DFT (r2SCAN) predicts that the (112̄1) surface plane of In₇Sr₂ (#164) has a surface energy γ of 0.6 J/m^2.
DFT (r2SCAN) gives the (101̄2) surface plane of Co₃MnGe₂ (#164) a surface energy γ of 1.6 J/m^2.
DFT (r2SCAN) gives the (105) surface plane of Ga₂Co₃ (#123) a surface energy γ of 1.7 J/m^2.
DFT (r2SCAN) gives the (011̄2) surface plane of Mg₃Li₂Si₂ (#160) a surface energy γ of 0.7 J/m^2.